Within MS2, interstitial O in Nb3B2 [P4/mbm] (remark: sensitive to the k-mesh) is found to have a binding energy (BE) of one additional O atom of 1.28 eV.
Within r2SCAN, an interstitial oxygen atom in Ti2Ge [#194] is found to have a binding energy (BE) of one additional O atom of 2.84 eV, a relaxation volume Ω_rel of an interstitial oxygen atom of 11.7 Å^3 and a M_tot(host cell + one O atom) − M_tot(host cell) of 1.04 μ_B.
Within r2SCAN, an interstitial oxygen atom in Hf5CuSn3 [#193] is found to have a binding energy (BE) of one additional O atom of 3.00 eV, a relaxation volume Ω_rel of an interstitial oxygen atom of 13.2 Å^3 and a M_tot(host cell + one O atom) − M_tot(host cell) of 0.00 μ_B.
Within r2SCAN, a native oxygen interstitial in Ba4Sm2Cu5SbO14 [#127] (remark: 4f moments left out) is found to have a binding energy (BE) of one additional O atom of 1.15 eV, a relaxation volume Ω_rel of an interstitial oxygen atom of -0.1 Å^3, a M_tot(host cell + one O atom) − M_tot(host cell) of 0.00 μ_B and a magnitude of the relaxation volume of a single O interstitial of 0.1 Å^3.